{"formula": "dissociation of adsorbed CH3OH into adsorbed CH2OH and H on Ru(10-15) with 1.8 preadsorbed Cp ligands per nm²", "case": "simulation cell of 1.69 nm² in the surface plane", "xc": "r²SCAN+rVV10//rev-vdW-DF2", "remark": "the same calculation in rev-vdW-DF2 missed its lab check on clean surfaces' barriers; the barrier may be too high, as the path starts above the reactants' lowest state; the clean surface's cell may differ in width", "energy of the transition state less that on the clean surface, both relative to the gas [eV]": 0.48}
{"formula": "the reaction Ir(C2H4)2(acac)* → Ir(C2H4)2* + acac* on Ir(111) precovered with 5.6 CO per nm²", "case": "1.61 nm² cell, acac: acetylacetonate", "xc": "rev-vdW-DF2", "remark": "this method missed its lab check on clean surfaces' barriers; DFT didn't follow the whole path; it binds differently on the clean surface", "energy of the transition state less that on the clean surface, both relative to the gas [eV]": 1.11}
{"formula": "reaction SiH3CH3* → CH3* + SiH3* on Ni/Si-terminated NiSi(111) precovered with 1.9 (EtCp) per nm²", "case": "simulation cell of 1.54 nm² in the surface plane", "xc": "rev-vdW-DF2", "remark": "this method missed its lab check on clean surfaces' barriers; the clean surface was searched harder than the layer; only an estimate, as no saddle converged; it binds differently on the clean surface; the clean surface's cell may differ in width", "energy of the transition state less that on the clean surface, both relative to the gas [eV]": -0.36}
{"formula": "the reaction Ni(iPr-amd)2* → Ni(CH3CH(CH3)NC(CH3)NC(CH3)CH3)(iPr-amd)* + H* on Al/Ni-terminated NiAl(110) precovered with 0.6 iPr-amd per nm²", "case": "1.64 nm² cell, iPr-amd: N,N'-diisopropylacetamidinate", "xc": "RPBE//rev-vdW-DF2", "remark": "the clean surface was searched harder than the layer; it binds differently on the clean surface", "energy of the transition state less that on the clean surface, both relative to the gas [eV]": 1.37}
{"formula": "reaction Al(CH3)3* → Al(CH3)2* + CH3* on Al-terminated θ-CuAl2(001) precovered with 1.1 iPr-amd per nm²", "case": "1.83 nm² cell, iPr-amd: N,N'-diisopropylacetamidinate", "xc": "r²SCAN+rVV10//rev-vdW-DF2", "remark": "the same calculation in rev-vdW-DF2 missed its lab check on clean surfaces' barriers; the clean surface's cell may differ in width", "energy of the transition state less that on the clean surface, both relative to the gas [eV]": 0.23}
{"formula": "the reaction Ti(N(CH3)2)2Cl2* → Ti(CH3NCH2)(N(CH3)2)Cl2* + H* on Si-terminated C54-TiSi2(111) precovered with 3.7 N(CH3)2 per nm²", "case": "1.36 nm² cell", "xc": "optB88-vdW//rev-vdW-DF2", "remark": "the same calculation in rev-vdW-DF2 missed its lab check on clean surfaces' barriers; it binds differently on the clean surface", "energy of the transition state less that on the clean surface, both relative to the gas [eV]": 1.33}
{"formula": "decomposition of surface-bound SiH3CH3 to surface-bound SiH2CH3 and H on Si-terminated IrSi(011) (b < a < c) bearing an F precoverage of 5.1 per nm²", "case": "simulation cell of 1.57 nm² in the surface plane", "xc": "rev-vdW-DF2", "remark": "this method missed its lab check on clean surfaces' barriers; the clean surface's value is doubtful", "energy of the transition state less that on the clean surface, both relative to the gas [eV]": -0.31}
{"formula": "elementary step SiH4(ads) → SiH3(ads) + H(ads) on CsCl-structured RuSi(110) terminated by both Ru and Si, at a trimethylenemethane precoverage of 2.1 nm⁻²", "case": "0.97 nm² cell, tmm: trimethylenemethane", "xc": "RPBE//rev-vdW-DF2", "remark": "the clean surface's value is doubtful", "energy of the transition state less that on the clean surface, both relative to the gas [eV]": -0.03}
{"formula": "(CH3)2NNH2(ads) → N(CH3)2(ads) + NH2(ads) on F-covered Mo(110), initial F coverage 10.7 atoms nm⁻²", "case": "simulation cell of 1.12 nm² in the surface plane", "xc": "optB88-vdW//rev-vdW-DF2", "remark": "the same calculation in rev-vdW-DF2 missed its lab check on clean surfaces' barriers; the layer has a lower arrangement that the search missed; the layer rearranges into a higher form than its reference, and a lower one may exist", "energy of the transition state less that on the clean surface, both relative to the gas [eV]": -0.06}
{"formula": "the reaction Ir(C2H4)* → Ir* + C2H4* on Al/Ir-terminated IrAl(110) precovered with 5.9 AlCl per nm²", "case": "1.02 nm² cell", "xc": "RPBE//rev-vdW-DF2", "remark": "the layer rearranges into a higher form than its reference, and a lower one may exist; only an estimate, as no saddle converged; the clean surface's value is doubtful", "energy of the transition state less that on the clean surface, both relative to the gas [eV]": -0.40}
{"formula": "the reaction CH3CH2OH* → CH3CH2O* + H* on Rh(111) precovered with 1.9 acac per nm²", "case": "1.57 nm² cell, acac: acetylacetonate", "xc": "rev-vdW-DF2", "remark": "this method missed its lab check on clean surfaces' barriers; the barrier may be too high, as the path starts above the reactants' lowest state; the clean surface's cell may differ in width", "energy of the transition state less that on the clean surface, both relative to the gas [eV]": 0.03}
{"formula": "the reaction PtCl2(CO)2* → PtCl2(CO)* + CO* on Si-terminated PtSi(011) (axes b < a < c) precovered with 3.8 N(CH3)2 per nm²", "case": "1.58 nm² cell", "xc": "RPBE//rev-vdW-DF2", "remark": "DFT didn't follow the whole path; it binds differently on the clean surface; the clean surface's value is doubtful", "energy of the transition state less that on the clean surface, both relative to the gas [eV]": 2.16}
{"formula": "the reaction SiH4* + I* → SiH3* + HI* on Si-terminated NbSi2(10-12) precovered with 5.2 I per nm²", "case": "1.53 nm² cell", "xc": "RPBE//rev-vdW-DF2", "remark": "the barrier may be too high, as the path starts above the reactants' lowest state; the layer rearranges into a higher form than its reference, and a lower one may exist", "energy of the transition state less that on the clean surface, both relative to the gas [eV]": 1.69}
{"formula": "the reaction SiO* → O* + Si* on Si-terminated Mo3Si(110) precovered with 11.8 O per nm²", "case": "1.35 nm² cell", "xc": "rev-vdW-DF2", "remark": "this method missed its lab check on clean surfaces' barriers; the layer has a lower arrangement that the search missed; the barrier may be too high, as the path starts above the reactants' lowest state; the saddle has no imaginary mode on a rigid slab; the surface itself rearranges; the layer rearranges into a higher form than its reference, and a lower one may exist", "energy of the transition state less that on the clean surface, both relative to the gas [eV]": 1.06}
{"formula": "reaction Ru(acac)3* → Ru(CH3C(O)CC(CH3)O)(acac)2* + H* on Al-terminated RuAl(100) precovered with 11.2 H per nm²", "case": "1.61 nm² cell, acac: acetylacetonate", "xc": "optB88-vdW//rev-vdW-DF2", "remark": "the same calculation in rev-vdW-DF2 missed its lab check on clean surfaces' barriers; the barrier may be far too high, as the path may not begin at the reactant's lowest pose; it binds differently on the clean surface", "energy of the transition state less that on the clean surface, both relative to the gas [eV]": -1.11}
{"formula": "reaction Si2H6* → 2 SiH3* on Ni-terminated δ-Ni2Si(100) (axes b < a < c) precovered with 13.4 Si per nm²", "case": "simulation cell of 1.05 nm² in the surface plane", "xc": "optB88-vdW//rev-vdW-DF2", "remark": "the same calculation in rev-vdW-DF2 missed its lab check on clean surfaces' barriers; the clean surface was searched harder than the layer; it binds differently on the clean surface", "energy of the transition state less that on the clean surface, both relative to the gas [eV]": 2.82}